DFT results

GaAuNi (space group Cmcm) by r2SCAN → reflectance at a wavelength of 450 nm 50 %, reflectance at a wavelength of 550 nm 51 %, reflectance at a wavelength of 633 nm 54 %, reflectance at a wavelength of 650 nm 55 %
Sn<sub>2</sub>Cu<sub>2</sub>Ca<sub>3</sub>P<sub>4</sub> (space group P-3m1) by r2SCAN+rVV10 → reflectance at a wavelength of 450 nm 48 %, reflectance at a wavelength of 550 nm 44 %, reflectance at a wavelength of 633 nm 41 %, reflectance at a wavelength of 650 nm 40 %
ZnAg<sub>5</sub>Mg<sub>2</sub> (space group Pbam) by r2SCAN → reflectance at a wavelength of 450 nm 72 %, reflectance at a wavelength of 550 nm 69 %, reflectance at a wavelength of 633 nm 77 %, reflectance at a wavelength of 650 nm 80 %
MnWNbTa (space group P4mm) by r2SCAN → reflectance at a wavelength of 450 nm 57 %, reflectance at a wavelength of 550 nm 55 %, reflectance at a wavelength of 633 nm 56 %, reflectance at a wavelength of 650 nm 57 %
HfZr6Zn (space group Pm-3) by r2SCAN → reflectance at a wavelength of 450 nm 58 %, reflectance at a wavelength of 550 nm 64 %, reflectance at a wavelength of 633 nm 64 %, reflectance at a wavelength of 650 nm 64 %
Al<sub>7</sub>Ca<sub>2</sub> (space group R-3m) by r2SCAN → reflectance at a wavelength of 450 nm 69 %, reflectance at a wavelength of 550 nm 69 %, reflectance at a wavelength of 633 nm 69 %, reflectance at a wavelength of 650 nm 69 %
Zr<sub>2</sub>Sc<sub>3</sub>N<sub>4</sub> (space group C2/m) by r2SCAN → reflectance at a wavelength of 450 nm 36 %, reflectance at a wavelength of 550 nm 47 %, reflectance at a wavelength of 633 nm 48 %, reflectance at a wavelength of 650 nm 49 %
La2Al3Sn3 (space group Pmmm) by r2SCAN → reflectance at a wavelength of 450 nm 66 %, reflectance at a wavelength of 550 nm 69 %, reflectance at a wavelength of 633 nm 71 %, reflectance at a wavelength of 650 nm 72 %
Ti3Ru4Al (space group R-3m) by r2SCAN → reflectance at a wavelength of 450 nm 60 %, reflectance at a wavelength of 550 nm 58 %, reflectance at a wavelength of 633 nm 58 %, reflectance at a wavelength of 650 nm 57 %
Al<sub>3</sub>ZnSr<sub>2</sub> (space group Pmm2) by r2SCAN → reflectance at a wavelength of 450 nm 40 %, reflectance at a wavelength of 550 nm 43 %, reflectance at a wavelength of 633 nm 61 %, reflectance at a wavelength of 650 nm 63 %
Zr<sub>2</sub>HfYN<sub>4</sub> (space group R3m) by r2SCAN → reflectance at a wavelength of 450 nm 52 %, reflectance at a wavelength of 550 nm 88 %, reflectance at a wavelength of 633 nm 91 %, reflectance at a wavelength of 650 nm 91 %
Ni<sub>2</sub>MgCa<sub>2</sub> (space group Immm) by r2SCAN → reflectance at a wavelength of 450 nm 57 %, reflectance at a wavelength of 550 nm 58 %, reflectance at a wavelength of 633 nm 57 %, reflectance at a wavelength of 650 nm 56 %
CuBa<sub>4</sub>Sb<sub>3</sub>O<sub>12</sub> (space group Im-3m) by r2SCAN → reflectance at a wavelength of 450 nm 15 %, reflectance at a wavelength of 550 nm 13 %, reflectance at a wavelength of 633 nm 10 %, reflectance at a wavelength of 650 nm 11 %
AlTa<sub>3</sub>B<sub>8</sub> (space group P6/mmm) by r2SCAN → reflectance at a wavelength of 450 nm 50 %, reflectance at a wavelength of 550 nm 57 %, reflectance at a wavelength of 633 nm 62 %, reflectance at a wavelength of 650 nm 62 %
Ga<sub>3</sub>Ca<sub>7</sub>N<sub>2</sub> (space group Cmmm) by r2SCAN → reflectance at a wavelength of 450 nm 36 %, reflectance at a wavelength of 550 nm 37 %, reflectance at a wavelength of 633 nm 37 %, reflectance at a wavelength of 650 nm 39 %
AlIn<sub>3</sub>Pd<sub>4</sub> (space group R3) by r2SCAN → reflectance at a wavelength of 450 nm 52 %, reflectance at a wavelength of 550 nm 58 %, reflectance at a wavelength of 633 nm 60 %, reflectance at a wavelength of 650 nm 59 %